Simulation summary

thulium iron boride (TmFe4B) (P6/mmm) was studied in the free ion's multiplets, where its theoretical free-ion effective moment per f ion at 300 K equals 7.6 Bohr magnetons.